First-principles data

With r2SCAN, we obtain for Li2NbVO6 (space group R3) a computed band gap of 3.24 eV.